Computed values

CdTeMoO6 [P-421m] by rev-vdW-DF2 => computed smallest direct gap 3.160 eV; vs experiment: band gap 3.59 eV (tetragonal)
lithium tetrafluoroborate [Cmcm] by RPBE => computed smallest direct gap 8.642 eV
platinum dialuminide [I4/mmm], -1% (001) biaxial strain by r2SCAN => density of states within about 0.2 eV of the Fermi level 0.218 states/eV per atom, mean Fermi velocity 9.883 10⁵ m/s, energy relative to the unstrained cell 2.889 meV/atom, mean in-plane stress, positive in tension -3.168 GPa
NiAgIn3 [P3m1], +1% biaxial strain in the (10-10) plane by LDA => density of states within about 0.2 eV of the Fermi level 0.303 states/eV per atom
Ga<sub>8</sub>N<sub>5</sub>P<sub>3</sub> [P3m1] by PET-OMAD-S+D3(BJ) (machine-learned potential) (remark: without LO-TO splitting) => top optical phonon 662 cm-1
HfTi<sub>2</sub>S<sub>5</sub>Se [P3m1], lattice fixed to that of HfZr<sub>2</sub>S<sub>5</sub>Se by r2SCAN+rVV10 => computed band gap 0.27 eV
D023 ZrAl3 [I4/mmm], at 6 GPa by r2SCAN => change in volume -4.809 %
bcc silver by revPBE => density of states within about 0.2 eV of the Fermi level 0.284 states/eV per atom, mean Fermi velocity 14.04 10⁵ m/s
palmierite-type Sr<sub>3</sub>P<sub>2</sub>O<sub>8</sub>, under biaxial strain of +1.6% in the (0001) plane, other dimensions fixed by LDA => lowest optical phonon at the zone centre (negative if imaginary) 45.32 cm⁻¹, mean electronic relative permittivity 3.201, long-wavelength refractive index (mean over directions) 1.789, birefringence (extraordinary less ordinary index) 0.011
ScGe2SbTe5 [P3m1], +0.5% biaxial strain in the (10-10) plane by rev-vdW-DF2 (remark: doubtful: the k-points may have missed a band edge, or a crossing of bands) => mean electron mass 0.64 m_e
Ga<sub>2</sub>NBr [P-6m2] by rVV10 => energy of formation -0.28 eV/atom
SnSiGe<sub>2</sub> [P3m1], uniaxial [1-100] strain of +3% by MACE-MPA-0 (machine-learned potential) => volume 25.6 Å³/atom
AgCu<sub>2</sub>Sn intermetallic [R3m] by PBEsol => energy of formation 0.06 eV/atom
TaMo<sub>3</sub>S<sub>5</sub>Te<sub>3</sub> [Pm], uniaxial [100] strain of +1.6% by MS2 => density of states within about 0.4 eV of the Fermi level 0.295 states/eV per atom
InSbS<sub>3</sub>, isolated sheet, lattice fixed to that of BiSbS<sub>3</sub> by PBEsol (remark: doubtful) => electron affinity 5.46 eV
strontium dialuminate [C2/c], uniaxial [100] strain of -3.6% by HSE06@PBE => computed smallest direct gap 5.606 eV; vs experiment: SrAl4O7 (C2/c): optical gap 5.11 eV (powder, doped with 15% Dy3+, combustion synthesis, UV absorption)